First-principles data

At the PBEsol (partly with r2SCAN force constants) + T-matrix and Boltzmann transport level, substitutional nitrogen in carbon [#227] (neutral charge state with 1 unpaired electron) (remark: the same calculation in r2SCAN missed its lab check; leaves out scattering by the defect's spin or reorientation; from a small supercell, whose images affect the defect strongly) shows a threshold defect concentration (lowering the lattice thermal conductivity at 300 K by 10%) of 6.2e+18 cm⁻³ and a threshold defect concentration (lowering the lattice thermal conductivity at 300 K by 50%) of 9.3e+19 cm⁻³.
According to ωB97M-V//ωB97X-D3(BJ), gaseous Mo(NH2)⁻ (anion of: amidomolybdenum) has a ground-state spin multiplicity of 5.
According to rev-vdW-DF2, an adatom of Sn on free-standing monolayer 2H-WS2 has a most stable charge with Fermi level in mid gap of 0.00 e.
At the PBE0-D3(BJ)//ωB97X-D3(BJ) level, the gas-phase dissociative ionization e⁻ + ZnCl(NEtMe) → ZnCl + NEtMe⁺ (rearranged) + 2 e⁻ (remark: not checked against measurements) shows a thermochemical threshold energy at 0 K of 8.01 eV.
At the r2SCAN+rVV10 level, a free-standing (010) film of 12 cation layers cut from monoclinic (P21/c) ZrO2 (bare) (remark: this method missed its lab check) shows a change from the bulk in the spacing between cation layers 1 and 2 (counted from the surface, mean of both faces) of -7.9 %, a change from the bulk in the spacing between cation layers 2 and 3 (counted from the surface, mean of both faces) of 1.6 %, a change from the bulk in the spacing between cation layers 3 and 4 (counted from the surface, mean of both faces) of -0.4 %, a change from the bulk in the spacing between cation layers 4 and 5 (counted from the surface, mean of both faces) of 0.2 %, a change from the bulk in the spacing between cation layers 5 and 6 (counted from the surface, mean of both faces) of 0.0 % and a change from the bulk in the spacing between cation layers 6 and 7 (counted from the surface, mean of both faces) of 0.0 %.
According to HSE06 ΔSCF on r2SCAN+rVV10 geometries, a surface Si atom (bonded to 3 O, and to N of the adsorbate; 1.4 Å below the adsorbate-free surface's top heavy atom) beside reacted Mo(NMe2)4 (split into C6H18MoN3 (on O) and C2H6N (on Si)) on dried a-SiO2 slab with a free OH coverage of 1.4 nm⁻² and strained Si exposed at the surface (surface coverage 0.69 nm⁻²) (remark: its lab check passed, but had no case like this; one small patch, and a learned potential made the glass; the surface is metastable, as it has a lower form; other products may be lower; less sure, as electrons probably drifted into a level that the hole pulls down) has a core-level Si 2p3/2 binding energy (from the vacuum level of the adsorbate-free surface, calibrated to one measured line) of 108.28 eV and a core-level Si 2p3/2 binding-energy shift (relative to the substrate's own line) of -0.57 eV.
According to r2SCAN, tantalum nitride [#187] (WC-type phase, uniaxially strained normal to (11-20), no Poisson relaxation) has a lowest phonon frequency (over a small supercell's wavevectors without the translations, negative if imaginary, at 21% tensile strain) of 1.20 THz.
According to ωB97X-D3(BJ), gaseous AlMe(OH)⁻ (singlet, anion of: hydroxo(methyl)aluminium) has a Hirshfeld charge on the Al atom of -0.22 e, a Hirshfeld charge on the methyl ligand of -0.39 e and a Hirshfeld charge on the hydroxo ligand of -0.39 e.
At the ωB97M-V//PBE0-D3(BJ) level, the gas-phase reaction Sc(MeCp)3 + H2O → Sc(MeCp)2(OH) + MeCpH (remark: not checked against measurements; the reactants first form a complex; the barrier from the reactants' complex may be much higher) shows an activation enthalpy at 298 K (one step, from separated reactants) of -16.7 kJ/mol, a Gibbs energy of activation at 298 K and 1 bar (one step, from separated reactants) of 27 kJ/mol, a Gibbs energy of activation at 500 K and 1 bar (one step, from separated reactants) of 58 kJ/mol and a Gibbs energy of activation at 700 K and 1 bar (one step, from separated reactants) of 89 kJ/mol.
According to PBE0-D3(BJ)//ωB97X-D3(BJ), the gas-phase dissociative electron attachment e⁻ + SbF5 → SbF4⁻ + F (remark: not checked against measurements) has a thermochemical threshold energy at 0 K of -0.53 eV.
According to HSE06, a ruthenium dopant on a niobium site in ferroelectric lithium niobate [#161] has an emission width at 300 K (hole capture at charge -1) of 0.68 eV.
At the transition-state theory on rev-vdW-DF2//r2SCAN+rVV10 level, the reaction N-H* + MoO2(acac)2 → N-MoO2(acac)* + Hacac (MoO2(acac)2 = bis(acetylacetonato)dioxomolybdenum) on amorphous Si3N4 with 4.3 NH2 and 4.3 NH per nm² (2.33 nm² cell, gas at 10 Pa) (remark: this method missed its lab check on sticking probabilities; a lower path may exist; its edge-sharing tetrahedra may be unusually reactive; one patch of a glass that a learned potential made; the slab has a lower form) shows a Arrhenius activation energy of the reaction from the adsorbed state (250 °C) of 0.58 eV, a log10 of the rate constant of the reaction from the adsorbed state in s⁻¹ (250 °C) of 7.0, a log10 of the reverse rate constant in s⁻¹ (250 °C) of 10.0 and a log10 of the reaction probability per collision (250 °C) of -3.8.
At the rev-vdW-DF2 level, AlMe2Cl adsorbed on bare CoSi2(111), ending in a Si-Co-Si trilayer (coverage 0.91 per nm², reacted: split into AlCH3Cl (on Co and Si) and CH3 (on Si), 1 Al-C bond opened) (remark: not checked against measurements; counts from the monomer, though the vapour can be largely dimers; other products may be lower) shows a reactive adsorption energy from the gas (negative if exothermic) of -1.99 eV.
According to CCSD(T)//ωB97X-D3(BJ), gaseous C2H5Cl (name: chloroethane) has a vertical ionization energy of 11.11 eV and an adiabatic ionization energy of 10.92 eV.
At the r2SCAN-D4/SMD//B3LYP-D4 level, water attack on cluster-modeled SiCN (Si(OH)3-NHCH3) with Si-N bond rupture in aqueous solution (in neat water with 3 additional explicit waters, associative route) (remark: this method missed its lab check; the change with temperature is unreliable; ωB97M-V's Si-N barriers are far below those from measured etch rates) shows a log10 of the Eyring rate per bond in s⁻¹ (80 °C, in pure water) of 6.5 and a log10 of the Eyring rate per bond in s⁻¹ (160 °C, in pure water) of 5.8.
At the HSE06 level, nickel at an interstitial site in 2H-molybdenum disulphide (remark: a lower state may be missing; this method missed its lab check on levels) shows an emission width at 300 K (electron capture at charge +1) of 0.23 eV.
According to r2SCAN on HSE06 geometries, a boron dopant on a silicon site in 4H-silicon carbide [#186] (4H polytype, charge 0, spin 1/2, on the hexagonal site of Si, about Cs symmetry, nucleus: Si with 4 C at 1.86 to 1.89 Å, 1.86 Å from the atom with the most spin, mean of 2 alike) has a net spin on the atom (in its Voronoi cell) of 0.004 electrons.
According to a collision-limit estimate on ωB97M-V//PBE0-D3(BJ), the gas-phase reaction Al(CF3)3 → Al(CF3)2 + CF3 (remark: not checked against measurements) has a log10 of an upper bound on the high-pressure rate constant in s⁻¹ (200 °C) of -15.9, a log10 of an upper bound on the high-pressure rate constant in s⁻¹ (300 °C) of -9.7 and a log10 of an upper bound on the high-pressure rate constant in s⁻¹ (400 °C) of -5.3.
According to PBEsol on HSE06 geometries, a silicon dopant on a tin site in tetragonal rutile tin dioxide (charge +1, spin 1/2, about C2v symmetry, nucleus: Si with 5 O at 1.74 to 1.82 Å, part of the defect, 2.13 Å from the atom with the most spin) (remark: the isotropic part lacks core polarization) has an isotropic ²⁹Si hyperfine coupling a of 12.5 MHz and an axial ²⁹Si hyperfine coupling b (A∥ = a + 2b) of -0.07 MHz.
At the RPBE//rev-vdW-DF2 level, the reaction SiBrCH3* → CH3* + SiBr* on Si-terminated C49-TiSi2(021) (axes a < c < b) (remark: not checked against measurements) shows a reaction energy (each species adsorbed separately) of -0.33 eV.
According to TASK on r2SCAN geometries, Si3Ge (P-4m2) with B on 0.694% of the Si sites (2.5×10²⁰ cm⁻³) (ordered alloy, periodic array of neutral dopants, site beside 4 Si, at the undoped r2SCAN lattice, site symmetry -42m, no spin-orbit coupling) (remark: the same calculation in HSE06 missed its lab check; another form is close in energy, and other methods may prefer it) has an optical effective mass of the holes of 0.288 m_e and a unscreened plasma energy of 1.10 eV.
According to B3LYP-D4/C-PCM, the aqueous cleavage of the Si-O bond of SiH(OH)2-OSiH3 (a cluster model of hydrogen silsesquioxane) by HF with H3O⁺ (3 further explicit waters, etchant at 1 mol/L, its parts already together, associative path) (remark: this method missed its lab check) has a Gibbs energy rise at 25 °C (between the two points that set ωB97M-V's barrier) of 64.5 kJ/mol.
At the ωB97M-V//ωB97X-D3(BJ) level, the gas-phase dissociative electron attachment e⁻ + Rh(acac)(chd) → Rh(chd) + acac⁻ (acac: acetylacetonato, chd: 1,3-cyclohexadiene) (remark: not checked against measurements) shows a thermochemical threshold energy at 0 K of 1.70 eV.
At the HSE06-D3(BJ)//r2SCAN+rVV10 level, the reaction TiCl4 → TiCl3* + Cl* on amorphous HfO2 film surface with an areal OH density of 6.7/nm² (slab cell with a surface area of 1.19 nm²) (remark: r2SCAN+rVV10 missed its lab check on barriers; a lower path may exist; a proton moves first, over the path's highest saddle; one patch of a glass that a learned potential made; other bonds change too) shows a transition-state energy (relative to the separated reactants, after a proton's move) of -1.88 eV.
According to PBE0-D3(BJ)//ωB97X-D3(BJ), the gas-phase ion-pair formation e⁻ + Ir(MeCp)(cod) → Ir(MeCp)⁻ + cod⁺ + e⁻ (cod: 1,5-cyclooctadiene) (remark: not checked against measurements) has a thermochemical threshold energy at 0 K of 12.63 eV.
At the HISS level, O vacancy with added Cl near the amorphous SiO2/amorphous InGaZnO4 interface (model 2) (a-InGaZnO4 side of interface 1, d = 0.5 Å) (remark: one site in one model; includes a wider rearrangement of the stack; a lower structure may be missing; not checked against measurements) shows a passivation reaction energy (negative if exothermic) exchanging atoms with Cl2 molecules (Fermi level at mid-gap of amorphous InGaZnO4) of -1.18 eV and a passivation reaction energy (negative if exothermic) from HCl, releasing 1/2 H2 (Fermi level at mid-gap of amorphous InGaZnO4) of -0.16 eV.
At the r2SCAN with half a core hole level, an O atom (of a hydroxyl; neighbours Ga at 2.00 Å (which has 4 O), Zn at 2.04 Å (4 O), Zn at 2.10 Å (4 O); H at 0.983 Å; 0.98 Å from the defect) at interstitial H (charge +1; as a hydroxyl; nearest metals Ga at 2.4 Å, Zn at 2.4 Å, Zn at 2.6 Å, Zn at 2.9 Å and Zn at 3.2 Å) in a-InGaZnO4 (cooling rate 270 K/ps) (spectrum broadened by 1 eV, photon energies calibrated using the experimental ZnO peak) (remark: such values missed their lab check; a learned potential made the glass) shows an onset of the O K-edge absorption (where the cross-section reaches 0.25 Mb) of 534.50 eV, a centroid of the O K-edge absorption (over 528 to 548 eV) of 540.29 eV, a peak energy of the O K-edge absorption (1st of 2 peaks) of 537.8 eV and a peak energy of the O K-edge absorption (2nd of 2 peaks) of 539.6 eV.
According to rev-vdW-DF2, O diffusion along the coincidence interface of Rh(111) with two sheets of graphene (supercell with 13:16 surface unit cells, rotation angle 13.9°, in-plane strains in graphene of -1.6% and -1.6%) (remark: the same calculation in r2SCAN missed its lab check; an idealized interface) has a segregation energy from its most stable site in bulk Rh (negative if bound) of -2.97 eV.
At the HSE06 level, substitutional point defect Cr_N in an unsupported h-BN monolayer (remark: depends on the cell's size; a hybrid suits the metal reservoir poorly; not checked against measurements) shows a formation energy when neutral (from bcc Cr and N2 gas) of 9.35 eV.
At the r2SCAN+rVV10 level, the 180° domain wall on (10-10) in wurtzite Al0.926Y0.037B0.037N (the zigzag inversion boundary IDB*, one random arrangement of 216 sites) shows a lattice constant a (of a single domain) of 3.112 Å and a lattice constant c (of a single domain) of 4.967 Å.
According to RPBE//rev-vdW-DF2, the reaction OCHCHCO* → OCCHCO* + H* on Co(0001) (remark: not checked against measurements) has a reaction energy (each species adsorbed separately) of -0.27 eV.
At the r2SCAN+rVV10 level, pseudomorphic titanium on iridium (111) (1 ML) shows a work function of 4.43 eV, a shortest distance from the first layer to substrate Ir of 2.69 Å, a Bader charge per atom of the first layer of 0.55 e, a magnitude of the top layer's Hirshfeld spin moment per atom of 1.28 μB and a top layer's d-band centre relative to the Fermi level of 1.33 eV.